According to r²SCAN+rVV10, the (10-13) trigonal SSeSn surface (P3m1, trigonal) has an E_surf of 0.4 J/m2.
According to r²SCAN+U, orthorhombic Cu2O3Sr (Cmmm, orthorhombic) has a mass density of 5.50 g/cm^3 and a formation energy ΔEcp relative to the most competing phases of 10 meV per atom.
According to Boltzmann equation in PET-OMat, on a structure that the potential relaxed and DFT didn't, FeB2O4 (P-1) (temperature: 300) (remark: without scattering by spins) has an average κL at 300 K (MLIP, BTE) of 9.94 W/mK, a highest principal lattice thermal conductivity at 300 K from the Peierls–Boltzmann equation with a machine-learned force field of 14.58 W/mK, a min. principal κL (300 K, BTE, MLIP) of 5.72 W/mK, a ratio of maximum to minimum directional lattice thermal conductivity at 300 K from the Boltzmann transport equation with a machine learning interatomic potential of 2.55, a mean phonon thermal conductivity κph at 300 K for isotopically pure material (Boltzmann transport, machine-learned force field) of 10.13 W/mK and a BTE-calculated a-axis lattice thermal conductivity κL at T = 300 K using a machine learning potential (MLP) of 6.76 W/mK.
According to r²SCAN, monoclinic C4Ho3Ru (C2/m, monoclinic) has a compression modulus of 166 GPa.
According to HSE, monoclinic Cu2MgSSe3Si (Cm, monoclinic) has a formation energy from the elements of -0.7 eV atom⁻¹.
At the r²SCAN level, orthorhombic O2PdRb2 (Immm, orthorhombic) shows a shear modulus G of 26 GPa and an E-modulus of 68 GPa.
At the HSE level, orthorhombic CdO5Ti2 (Cmcm, orthorhombic) shows a theoretical direct gap Eg^dir of 4.86 eV, a theoretical Eg^SOC of 4.85 eV, a mass density of 4.10 g/cm^3 and a formation energy ΔEcp relative to the most competing phases of 64 meV per atom.
At the r²SCAN level, the (001) tetragonal ordered Mg0.75Hg0.25Te surface (I-42m, tetragonal) shows an E_surf of 0.5 J/m2.
At the r²SCAN level, Cs3AuSn4 (Pmmn) shows a total magnetic moment per atom of 0.0 μ_B/atom.
According to r²SCAN+rVV10, the (331) surface of Li2CuSb (F-43m) (remark: may be polar) has an E_surf of 0.7 J/m2.
According to r²SCAN+rVV10, the (401) monoclinic AsSbTe3 surface (C2/m, monoclinic) has an E_surf of 0.2 J/m2.
At the r²SCAN level, the (061) orthorhombic Ga6Li5 surface (Cmmm, orthorhombic) shows an E_surf of 0.6 J/m2.